| Compound | Case | Theory | Remark | Result |
|---|---|---|---|---|
| hydroxylated α-cristobalite SiO2(101) (single silanols, 4.9 OH/nm²) | reaction O-BF2* + H2O → O-BF(OH)* + HF (co-reactant's ligand exchange; following O-H* + BF3 → O-BF2* + HF; the grafted B is bonded to one O of the surface), lateral cell size 1.63 nm² | transition-state theory on r2SCAN+rVV10 | this method missed its lab check on barriers; the products lie above the transition state | log10 of the number of barrier crossings per second per free site from the gas at 1 Torr and 100 °C 3.1; log10 of the number of barrier crossings per second per free site from the gas at 1 Torr and 200 °C 2.5; log10 of the number of barrier crossings per second per free site from the gas at 1 Torr and 300 °C 2.1; log10 of the number of barrier crossings per second per free site from the gas at 1 Torr and 400 °C 1.9; log10 surface reaction rate constant (s⁻¹, from the adsorbed state, 100 °C) 3.5; log10 surface reaction rate constant (s⁻¹, from the adsorbed state, 200 °C) 5.4 |
| H-terminated Si(110) (one H per surface Si atom) | etch step (*Si)(*SiH)2Si(NH2) + HF(g) → (*Si)(*SiH)SiF(NH2) + *SiH2 (HF breaking the Si-Si chain bond), 1.25 nm² slab model | transition-state theory on r2SCAN+rVV10 | this method missed its lab check on barriers | decadic logarithm of the barrier-crossing frequency per vacant site in s⁻¹ from the gas at 1 Torr and 25 °C -21.0; decadic logarithm of the barrier-crossing frequency per vacant site in s⁻¹ from the gas at 1 Torr and 250 °C -11.0; decadic logarithm of the barrier-crossing frequency per vacant site in s⁻¹ from the gas at 1 Torr and 600 °C -5.5; log10 of the elementary-step rate constant in s⁻¹ from the adsorbed state at T = 25 °C -19.0; log10 of the elementary-step rate constant in s⁻¹ from the adsorbed state at T = 250 °C -5.5; log10 of the elementary-step rate constant in s⁻¹ from the adsorbed state at T = 600 °C 1.7 |
| Ge(111), with one H on each top Ge atom | etch step (*Ge)SiBr3 + HF(g) → *GeH + SiBr3F(g) (HF breaking the last Si-Ge back bond), 1.25 nm² cell | transition-state theory on HSE06-D3(BJ)//r2SCAN+rVV10 with a ωB97M-V cluster correction | r2SCAN+rVV10 missed its lab check on barriers | decadic logarithm of the barrier-crossing frequency per vacant site in s⁻¹ from the gas at 1 Torr and 25 °C -28.2; decadic logarithm of the barrier-crossing frequency per vacant site in s⁻¹ from the gas at 1 Torr and 250 °C -15.0; decadic logarithm of the barrier-crossing frequency per vacant site in s⁻¹ from the gas at 1 Torr and 600 °C -7.8; log10 of the elementary-step rate constant in s⁻¹ from the adsorbed state at T = 25 °C -22.0; log10 of the elementary-step rate constant in s⁻¹ from the adsorbed state at T = 250 °C -7.8 |
| (0001)-oriented beta-Si3N4 with surface concentrations of 6.0 NH2/nm2 and 6.0 NH/nm2 | reaction N-H* + SiBr4 → N-SiBr3* + HBr (first ligand exchange), lateral cell size 1.50 nm² | transition-state theory on rev-vdW-DF2//r2SCAN+rVV10 | r2SCAN+rVV10 missed its lab check on barriers | log10 of the number of barrier crossings per second per free site from the gas at 1 Torr and 100 °C 0.1; log10 of the number of barrier crossings per second per free site from the gas at 1 Torr and 200 °C 0.1; log10 of the number of barrier crossings per second per free site from the gas at 1 Torr and 300 °C 0.1; log10 of the number of barrier crossings per second per free site from the gas at 1 Torr and 400 °C 0.2; log10 surface reaction rate constant (s⁻¹, from the adsorbed state, 100 °C) 7.4; log10 surface reaction rate constant (s⁻¹, from the adsorbed state, 200 °C) 8.4 |